Simulation summary

Calculations on GeSiCSn (P3m1) with PBE+D3(BJ) yield a DOS within ~0.2 eV of EF of 0.062 states/eV per atom. Calculations on the (100) face of CaBe2Ge2 (P4/nmm) (5.9 Å film) with WC (remark: doubtful) yield a DOS within ~0.2 eV of EF of 0.460 states/eV per atom. Calculations on the (001) face of In (Im-3m) (11.4 Å film) with PBEsol (remark: doubtful) yield a DOS within ~0.2 eV of EF of 0.536 states/eV per atom. With PBEsol, we obtain for a (001) film of MnSe (about 10 Å thick, with Zn for the outermost Mn) a DOS within ~0.2 eV of EF of 0.387 states/eV per atom, a near-EF spin polarization of 2.92 % and a largest single-site spin moment (m_max) of 3.829 μ_B.